First-principles data

optB86b-vdW gives I substituting for Se in SnGeSeTe (space group R3m) (25% I) a theoretical occupied-unoccupied gap of 0.000 eV. GGA-PBEsol gives Ge_P in In4PAs2Sb (space group P3m1) (1 in 4) a theoretical occupied-unoccupied gap of 0.000 eV.